crystal; system; method; remark; in-plane infrared intensity Ix + Iy per cell [km/mol]
α-cristobalite SiO2(101) with 4.9 single silanols per nm²; band of the O-H stretch of hydrogen-bonded OH bonded to Si (one mode per cell) at the reacting site before the step O-MoOCl3* + H2O → O-MoOCl2(OH)* + HCl (earlier: MoOCl4 binds at O-H and loses Cl as HCl), 1.6 nm² cell; DFT-PBEsol; "not checked against measurements; rough, from few k-points"; 920